Simulation summary

Formula & Symmetry & Case & Functional & Remark & Result \\
\hline
clean Co(0001) surface & - & surface Co atom (bonded to 9 Co, and to C of the adsorbate; 0.1 Å above the adsorbate-free surface's top heavy atom; one of 3 alike) beside reacted CF2 (split into CF (on Co) and F (on Co)), coverage 1.19 per nm² & r2SCAN on r2SCAN+rVV10 geometries & other products may be lower & net Bader charge of the cobalt atom in the ground state 0.09 e; Q_Bader of Co (final state, incl. core-hole charge) -0.02 e; ground-state spin moment localized on Co 1.52 μB; Co local spin moment in the core-ionized state 0.23 μB \\
cobalt interstitial in amorphous GeS2 & - & charge +2, mean over cells' lowest sites & r²SCAN & a learned potential made the glass; the guest binds to a flaw of the glass in some cells & Bader charge on the Co atom 0.94 e; net magnetic moment (spin) 3 μB \\
one additional Co atom in normal-density a-SiO2 (bond-switching model) & - & charge +3, mean over cells' lowest sites & r²SCAN & the glass is a bond-switching model; charge or spin leaves the guest in some cells & Bader charge on the Co atom 1.57 e; net magnetic moment (spin) 4 μB \\
cobalt interstitial in amorphous WO3 & - & charge +2, mean over cells & r²SCAN & a learned potential made the glass & Bader net charge q_B of Co at the top of the migration barrier 1.46 e; transition-state total magnetic moment for migration 3 μB; Co nearest-neighbor distance at the top of the migration barrier 1.92 Å; glass strain energy at the top of the migration barrier 2.62 eV \\
cobalt interstitial in amorphous Zn2SiO4 & - & charge +2, mean over cells' lowest sites & r²SCAN & a learned potential made the glass & Bader charge on the Co atom 1.38 e; net magnetic moment (spin) 3 μB \\
cobalt interstitial in amorphous TiSi2O6 & - & charge +1, mean over cells' lowest sites & r²SCAN & a learned potential made the glass; charge or spin leaves the guest in some cells & Bader charge on the Co atom 1.17 e; net magnetic moment (spin) 2 μB \\
cobalt interstitial in amorphous TeO2 & - & charge +1, mean over cells' lowest sites & r²SCAN & a learned potential made the glass; charge or spin leaves the guest in some cells & Bader charge on the Co atom 1.27 e; net magnetic moment (spin) 3 μB \\
hexagonal hafnium diboride & P6/mmm & Co(i) migration & r²SCAN & - & net Bader charge of the Co atom in the transition state -0.48 e; m_Co at the TS 0 μB; relaxation volume at the saddle point 17.2 Å^3; minimum Co-B distance at the transition state 1.94 Å; minimum Co-Hf distance at the transition state 2.01 Å \\